DFT results

formula & space group & case & functional & remark & result & measured \\
\hline
Ru3Ge7 & Im-3m & - & HSE & - & near-Fermi-level density of states (DOS, window half-width ≈ 0.4 eV) 0.336 states/eV per atom & - \\
SnNi2Y5 & Fmmm & point defect Sn_Ni^×, 32 atoms per supercell, pure elements as reference & GGA-PBEsol & - & energy of formation -0.84 eV & - \\
Bi3TlCs4 & Pmm2 & point defect V_Bi^× (site 2 of 3), 32 atoms per supercell, pure elements as reference & GGA-PBEsol & - & energy of formation 1.35 eV & - \\
Ag3Ca4Ge & R-3m & point defect V_Ag^× (next to 6 Ag and 8 Ca), 32-atom simulation cell & HSE & - & near-Fermi-level density of states (DOS, window half-width ≈ 0.4 eV) 0.357 states/eV per atom & - \\
MnCr2 & - & slab cut parallel to the (0001) plane, t_film ≈ 12 Å, surface ∥ parent {111}_cubic, outermost Cr → W & GGA-PBEsol & - & near-Fermi-level density of states (DOS, window half-width ≈ 0.2 eV) 1.136 states/eV per atom; near-EF spin polarization 23.08 %; largest single-site spin moment (m_max) 0.870 Bohr magnetons & - \\
TiAu4Zn3 & P4/mmm & neutral Au-on-Ti antisite, 32-atom cell & HSE & - & near-Fermi-level density of states (DOS, window half-width ≈ 0.4 eV) 0.368 states/eV per atom & - \\
AuLaBa2 & P4mm & - & r2SCAN+rVV10 & - & V/N 41.6 Å^3/atom & - \\
W4SrO12 & Im-3m & - & DFT-LDA & - & near-Fermi-level density of states (DOS, window half-width ≈ 0.4 eV) 0.138 states/eV per atom & - \\
GaInV4C2 (11-20) surface & P-6m2 & thickness t = 7.4 Å & HSE & - & near-Fermi-level density of states (DOS, window half-width ≈ 0.2 eV) 0.415 states/eV per atom & - \\
2H-tin(IV) sulfide & - & point defect Ta_Sn, substituted fraction x = 1/9 & r2SCAN+rVV10 & doubtful & theoretical maximum gap around the Fermi energy 0.855 eV & undoped SnS2 (P-3m1): band gap 2.31 eV \\
B2 RhSm & - & - & GGA-PBEsol & - & a 3.417 Å; mass density 10.54 g/cm^3; average nearest-neighbour interatomic distance 2.960 Å; minimum nearest-neighbour distance 2.960 Å & a = 3.464 Å (CsCl type) \\
PdNb2Si2 (100) surface & P4/mbm & thickness t = 12.8 Å & HISS & - & theoretical band gap 0.00 eV & - \\
LiFrPo (100) surface & P4/nmm & thickness t = 12.9 Å & r²SCAN & - & electron affinity χ 2.12 eV & - \\
silver sulfide iodide & R3 & point defect As_S, substituted fraction x = 1/7 & r²SCAN & - & a 6.975 Å; lattice parameter c 8.426 Å; average distance from the dopant site to its 6 nearest neighbors 2.611 Å; volume change per atom 0.173 % & - \\
RhTa (101) surface & P4/mmm & thickness t = 13.7 Å & HISS+SOC & - & near-Fermi-level density of states (DOS, window half-width ≈ 0.2 eV) 0.494 states/eV per atom & - \\
Cs2K2OsO4 & C2/m & (010) surface, 12.8 Å film & r2SCAN+D3(BJ) & doubtful: it includes the strain energy of another functional's geometry & surface energy per unit area 0.58 J/m² & - \\
GaCuNiPd & I-4m2 & point defect Si_Ga, substituted fraction x = 1/8 & r2SCAN+SOC & - & near-Fermi-level density of states (DOS, window half-width ≈ 0.4 eV) 0.328 states/eV per atom & - \\
HfCu2Sr2Se5 & C2/m & - & GW (G0W0 from r2SCAN) & - & theoretical maximum gap around the Fermi energy 0.752 eV; theoretical energy of the lowest unoccupied state relative to the highest occupied state 0.752 eV & - \\
Y2RhNiAl & Imm2 & (100) surface, 6.2 Å film & DFT-LDA & - & near-Fermi-level density of states (DOS, window half-width ≈ 0.2 eV) 0.707 states/eV per atom & - \\
AuPd & C2/m & point defect V_Pd^×, 36-atom simulation cell & GGA-PBEsol & - & near-Fermi-level density of states (DOS, window half-width ≈ 0.4 eV) 0.947 states/eV per atom & - \\
Na3H2I & Immm & - & MACE-MPA-0 (machine-learned potential) & - & V/N 20.6 Å^3/atom & - \\
Sn2InAu4Sb & Pmm2 & - & GGA-PBEsol & - & E_f -0.15 eV per atom & - \\
Ga6Al2N5P3 & Pm & C substituting for P (site 1 of 3), 1 in 6 & r²SCAN & doubtful & ΔE_sub 1.48 eV & - \\
FeCr3Mn2O8 & R-3m & point defect V_O^× (next to 3 Cr and 1 Mn), 28-atom simulation cell & r2SCANh & - & theoretical energy of the lowest unoccupied state relative to the highest occupied state 1.231 eV; total spin magnetic moment of the cell 8 Bohr magnetons; largest single-site spin moment (m_max) 4.240 Bohr magnetons & - \\